B20 PtAl, r2SCAN structure
functional: PBEsol + Boltzmann transport with a constant relaxation time
remark: the same calculation in r2SCAN missed its lab check on Hall coefficients for a constant mean free path
ordinary weak-field Hall coefficient at 295 K (negative if electron-like): 5.55 ×10⁻¹⁰ m³/C

Sc2Pt3Si2 (Pbam), r2SCAN structure, axes c < a < b
functional: r²SCAN with spin–orbit coupling + Boltzmann transport with a constant relaxation time
remark: the same calculation in r2SCAN missed its lab check on Hall coefficients for a constant mean free path; the mean Hall coefficient's sign depends on the scattering that is assumed; so anisotropic that a polycrystal's value can lie far from the mean
ordinary weak-field Hall coefficient at 295 K (negative if electron-like) (field along a): 21.3 ×10⁻¹⁰ m³/C
ordinary weak-field Hall coefficient at 295 K (negative if electron-like) (field along b): -8.63 ×10⁻¹⁰ m³/C
ordinary weak-field Hall coefficient at 295 K (negative if electron-like) (field along c): -3.48 ×10⁻¹⁰ m³/C
ordinary weak-field Hall coefficient at 295 K (negative if electron-like) (averaged over directions): 3.05 ×10⁻¹⁰ m³/C

NiSb2 (Pnnm), r2SCAN structure, axes c < a < b
functional: LAK + Boltzmann transport with a constant mean free path
remark: the same calculation in r2SCAN missed its lab check; the mean Hall coefficient's sign depends on the scattering that is assumed
ordinary weak-field Hall coefficient at 295 K (negative if electron-like) (field along a): -1.30 ×10⁻¹⁰ m³/C
ordinary weak-field Hall coefficient at 295 K (negative if electron-like) (field along b): 1.82 ×10⁻¹⁰ m³/C
ordinary weak-field Hall coefficient at 295 K (negative if electron-like) (field along c): -3.64 ×10⁻¹⁰ m³/C
ordinary weak-field Hall coefficient at 295 K (negative if electron-like) (averaged over directions): -1.04 ×10⁻¹⁰ m³/C

MoNi3 (Pmmn), axes a < c < b
functional: r²SCAN + Boltzmann transport with electron-phonon scattering
remark: this method missed its lab check on Hall coefficients for a constant mean free path; so anisotropic that a polycrystal's value can lie far from the mean
ordinary weak-field Hall coefficient at 295 K (negative if electron-like) (field along a): 2.42 ×10⁻¹⁰ m³/C
ordinary weak-field Hall coefficient at 295 K (negative if electron-like) (field along b): 0.442 ×10⁻¹⁰ m³/C
ordinary weak-field Hall coefficient at 295 K (negative if electron-like) (field along c): 0.677 ×10⁻¹⁰ m³/C
ordinary weak-field Hall coefficient at 295 K (negative if electron-like) (averaged over directions): 1.18 ×10⁻¹⁰ m³/C
phonon-limited Hall mobility at 295 K (from the means over directions): 5.5 cm²/(V s)

MgCu2-type SrAl2 (Fd-3m), r2SCAN structure
functional: HSE06 + Boltzmann transport with a constant mean free path
remark: the same calculation in r2SCAN missed its lab check
ordinary weak-field Hall coefficient at 295 K (negative if electron-like): 3.95 ×10⁻¹⁰ m³/C

Sr2Pt2Cd intermetallic (Immm), r2SCAN structure, axes a < b < c
functional: HSE06 + Boltzmann transport with a constant relaxation time
remark: the same calculation in r2SCAN missed its lab check on Hall coefficients for a constant mean free path; a component's sign depends on the scattering that is assumed
ordinary weak-field Hall coefficient at 295 K (negative if electron-like) (field along a): -0.152 ×10⁻¹⁰ m³/C
ordinary weak-field Hall coefficient at 295 K (negative if electron-like) (field along b): -1.35 ×10⁻¹⁰ m³/C
ordinary weak-field Hall coefficient at 295 K (negative if electron-like) (field along c): 0.271 ×10⁻¹⁰ m³/C
ordinary weak-field Hall coefficient at 295 K (negative if electron-like) (averaged over directions): -0.411 ×10⁻¹⁰ m³/C

BaAl2 (Fd-3m), r2SCAN structure
functional: r²SCAN + Boltzmann transport with a constant mean free path
remark: this method missed its lab check; the mean Hall coefficient's sign depends on the scattering that is assumed
ordinary weak-field Hall coefficient at 295 K (negative if electron-like): 4.09 ×10⁻¹⁰ m³/C

Au2Ga intermetallic (Cmc21), r2SCAN structure, axes a < c < b
functional: HSE06 + Boltzmann transport with a constant mean free path
remark: the same calculation in r2SCAN missed its lab check
ordinary weak-field Hall coefficient at 295 K (negative if electron-like) (field along a): -4.44 ×10⁻¹⁰ m³/C
ordinary weak-field Hall coefficient at 295 K (negative if electron-like) (field along b): 5.59 ×10⁻¹⁰ m³/C
ordinary weak-field Hall coefficient at 295 K (negative if electron-like) (field along c): 8.15 ×10⁻¹⁰ m³/C
ordinary weak-field Hall coefficient at 295 K (negative if electron-like) (averaged over directions): 3.10 ×10⁻¹⁰ m³/C

TiNiSi-type LaPdSn, r2SCAN structure, axes b < a < c
functional: HSE06 + Boltzmann transport with a constant mean free path
remark: the same calculation in r2SCAN missed its lab check
ordinary weak-field Hall coefficient at 295 K (negative if electron-like) (field along a): 6.13 ×10⁻¹⁰ m³/C
ordinary weak-field Hall coefficient at 295 K (negative if electron-like) (field along b): -2.75 ×10⁻¹⁰ m³/C
ordinary weak-field Hall coefficient at 295 K (negative if electron-like) (field along c): 4.58 ×10⁻¹⁰ m³/C
ordinary weak-field Hall coefficient at 295 K (negative if electron-like) (averaged over directions): 2.65 ×10⁻¹⁰ m³/C

Ba3Hg10In (Immm), r2SCAN structure, axes a < b < c
functional: r²SCAN + Boltzmann transport with a constant relaxation time
remark: this method missed its lab check on Hall coefficients for a constant mean free path; a component's sign depends on the scattering that is assumed
ordinary weak-field Hall coefficient at 295 K (negative if electron-like) (field along a): 3.09 ×10⁻¹⁰ m³/C
ordinary weak-field Hall coefficient at 295 K (negative if electron-like) (field along b): -1.62 ×10⁻¹⁰ m³/C
ordinary weak-field Hall coefficient at 295 K (negative if electron-like) (field along c): -8.59 ×10⁻¹⁰ m³/C
ordinary weak-field Hall coefficient at 295 K (negative if electron-like) (averaged over directions): -2.38 ×10⁻¹⁰ m³/C

scandium nickel arsenide ScNi4As2 (P42/mnm), r2SCAN structure
functional: LAK + Boltzmann transport with a constant mean free path
remark: the same calculation in r2SCAN missed its lab check; the mean Hall coefficient's sign depends on the scattering that is assumed; so anisotropic that a polycrystal's value can lie far from the mean
ordinary weak-field Hall coefficient at 295 K (negative if electron-like) (field along a): -3.42 ×10⁻¹⁰ m³/C
ordinary weak-field Hall coefficient at 295 K (negative if electron-like) (field along c): -2.38 ×10⁻¹⁰ m³/C
ordinary weak-field Hall coefficient at 295 K (negative if electron-like) (averaged over directions): -3.07 ×10⁻¹⁰ m³/C

nickel germanide Ni2Ge (P63/mmc), r2SCAN structure
functional: HSE06 + Boltzmann transport with a constant mean free path
remark: the same calculation in r2SCAN missed its lab check; the lattice has imaginary phonons at 295 K in one or more functionals
ordinary weak-field Hall coefficient at 295 K (negative if electron-like) (field along a): 0.716 ×10⁻¹⁰ m³/C
ordinary weak-field Hall coefficient at 295 K (negative if electron-like) (field along c): 1.08 ×10⁻¹⁰ m³/C
ordinary weak-field Hall coefficient at 295 K (negative if electron-like) (averaged over directions): 0.836 ×10⁻¹⁰ m³/C

BaTl2 intermetallic (P63/mmc), r2SCAN structure
functional: PBEsol + Boltzmann transport with a constant relaxation time
remark: the same calculation in r2SCAN missed its lab check on Hall coefficients for a constant mean free path; the mean Hall coefficient's sign depends on the scattering that is assumed
ordinary weak-field Hall coefficient at 295 K (negative if electron-like) (field along a): -38.2 ×10⁻¹⁰ m³/C
ordinary weak-field Hall coefficient at 295 K (negative if electron-like) (field along c): -41.3 ×10⁻¹⁰ m³/C
ordinary weak-field Hall coefficient at 295 K (negative if electron-like) (averaged over directions): -39.2 ×10⁻¹⁰ m³/C

MnP-type NiSi (Pnma), r2SCAN structure, axes b < a < c
functional: LAK + Boltzmann transport with a constant relaxation time
remark: the same calculation in r2SCAN missed its lab check on Hall coefficients for a constant mean free path
ordinary weak-field Hall coefficient at 295 K (negative if electron-like) (field along a): 1.08 ×10⁻¹⁰ m³/C
ordinary weak-field Hall coefficient at 295 K (negative if electron-like) (field along b): -3.03 ×10⁻¹⁰ m³/C
ordinary weak-field Hall coefficient at 295 K (negative if electron-like) (field along c): 1.30 ×10⁻¹⁰ m³/C
ordinary weak-field Hall coefficient at 295 K (negative if electron-like) (averaged over directions): -0.213 ×10⁻¹⁰ m³/C

marcasite-type CuSe2, r2SCAN structure, axes c < a < b
functional: PBEsol + Boltzmann transport with a constant relaxation time
remark: the same calculation in r2SCAN missed its lab check on Hall coefficients for a constant mean free path
ordinary weak-field Hall coefficient at 295 K (negative if electron-like) (field along a): 1.46 ×10⁻¹⁰ m³/C
ordinary weak-field Hall coefficient at 295 K (negative if electron-like) (field along b): 2.43 ×10⁻¹⁰ m³/C
ordinary weak-field Hall coefficient at 295 K (negative if electron-like) (field along c): 3.51 ×10⁻¹⁰ m³/C
ordinary weak-field Hall coefficient at 295 K (negative if electron-like) (averaged over directions): 2.47 ×10⁻¹⁰ m³/C

palladium thallium phosphide Pd5TlP (P4/mmm), r2SCAN structure
functional: r²SCAN with spin–orbit coupling + Boltzmann transport with a constant relaxation time
remark: the same calculation in r2SCAN missed its lab check on Hall coefficients for a constant mean free path; the mean Hall coefficient's sign depends on the scattering that is assumed
ordinary weak-field Hall coefficient at 295 K (negative if electron-like) (field along a): 1.35 ×10⁻¹⁰ m³/C
ordinary weak-field Hall coefficient at 295 K (negative if electron-like) (field along c): 3.19 ×10⁻¹⁰ m³/C
ordinary weak-field Hall coefficient at 295 K (negative if electron-like) (averaged over directions): 1.96 ×10⁻¹⁰ m³/C

barium antimonide BaSb2 (P21/m), r2SCAN structure, axes b < a < c
functional: LAK + Boltzmann transport with a constant relaxation time
remark: the same calculation in r2SCAN missed its lab check on Hall coefficients for a constant mean free path; without dispersion, so weakly bound layers or chains may lie too far apart; its Fermi surface is small, so slight doping could change this greatly
ordinary weak-field Hall coefficient at 295 K (negative if electron-like) (averaged over directions): -678 ×10⁻¹⁰ m³/C

lacunar spinel GaNb4S8, r2SCAN structure
functional: LAK + Boltzmann transport with a constant mean free path
remark: the same calculation in r2SCAN missed its lab check
ordinary weak-field Hall coefficient at 295 K (negative if electron-like): -9.10 ×10⁻¹⁰ m³/C

tin niobium sulfide SnNb3S6 (P63/mcm), r2SCAN structure
functional: r²SCAN with spin–orbit coupling + Boltzmann transport with a constant mean free path
remark: the same calculation in r2SCAN missed its lab check; so anisotropic that a polycrystal's value can lie far from the mean; numerically unsure, as it hardly conducts in one direction
ordinary weak-field Hall coefficient at 295 K (negative if electron-like) (field along a): 16.2 ×10⁻¹⁰ m³/C
ordinary weak-field Hall coefficient at 295 K (negative if electron-like) (field along c): 15.9 ×10⁻¹⁰ m³/C
ordinary weak-field Hall coefficient at 295 K (negative if electron-like) (averaged over directions): 16.1 ×10⁻¹⁰ m³/C

Pt2Al3 intermetallic (P-3m1), r2SCAN structure
functional: r²SCAN + Boltzmann transport with a constant mean free path
remark: this method missed its lab check
ordinary weak-field Hall coefficient at 295 K (negative if electron-like) (field along a): 4.14 ×10⁻¹⁰ m³/C
ordinary weak-field Hall coefficient at 295 K (negative if electron-like) (field along c): 4.82 ×10⁻¹⁰ m³/C
ordinary weak-field Hall coefficient at 295 K (negative if electron-like) (averaged over directions): 4.36 ×10⁻¹⁰ m³/C

Lu2Ni2In intermetallic (Cmmm), r2SCAN structure, axes c < a < b
functional: HSE06 + Boltzmann transport with a constant mean free path
remark: the same calculation in r2SCAN missed its lab check; a component's sign depends on the scattering that is assumed; so anisotropic that a polycrystal's value can lie far from the mean
ordinary weak-field Hall coefficient at 295 K (negative if electron-like) (field along a): -3.41 ×10⁻¹⁰ m³/C
ordinary weak-field Hall coefficient at 295 K (negative if electron-like) (field along b): -0.199 ×10⁻¹⁰ m³/C
ordinary weak-field Hall coefficient at 295 K (negative if electron-like) (field along c): -0.351 ×10⁻¹⁰ m³/C
ordinary weak-field Hall coefficient at 295 K (negative if electron-like) (averaged over directions): -1.32 ×10⁻¹⁰ m³/C

strontium niobium oxide Sr2Nb5O9 (P4/mmm), r2SCAN structure
functional: r²SCAN with spin–orbit coupling + Boltzmann transport with a constant mean free path
remark: the same calculation in r2SCAN missed its lab check; so anisotropic that a polycrystal's value can lie far from the mean
ordinary weak-field Hall coefficient at 295 K (negative if electron-like) (field along a): -2.82 ×10⁻¹⁰ m³/C
ordinary weak-field Hall coefficient at 295 K (negative if electron-like) (field along c): -4.12 ×10⁻¹⁰ m³/C
ordinary weak-field Hall coefficient at 295 K (negative if electron-like) (averaged over directions): -3.25 ×10⁻¹⁰ m³/C

orthorhombic MoB, r2SCAN structure, axes c < a < b
functional: PBEsol + Boltzmann transport with a constant mean free path
remark: the same calculation in r2SCAN missed its lab check
ordinary weak-field Hall coefficient at 295 K (negative if electron-like) (field along a): -0.739 ×10⁻¹⁰ m³/C
ordinary weak-field Hall coefficient at 295 K (negative if electron-like) (field along b): -0.745 ×10⁻¹⁰ m³/C
ordinary weak-field Hall coefficient at 295 K (negative if electron-like) (field along c): -1.39 ×10⁻¹⁰ m³/C
ordinary weak-field Hall coefficient at 295 K (negative if electron-like) (averaged over directions): -0.959 ×10⁻¹⁰ m³/C

ZrPtAl (P-62c), r2SCAN structure
functional: LAK + Boltzmann transport with a constant mean free path
remark: the same calculation in r2SCAN missed its lab check; so anisotropic that a polycrystal's value can lie far from the mean
ordinary weak-field Hall coefficient at 295 K (negative if electron-like) (field along a): 5.03 ×10⁻¹⁰ m³/C
ordinary weak-field Hall coefficient at 295 K (negative if electron-like) (field along c): 15.0 ×10⁻¹⁰ m³/C
ordinary weak-field Hall coefficient at 295 K (negative if electron-like) (averaged over directions): 8.35 ×10⁻¹⁰ m³/C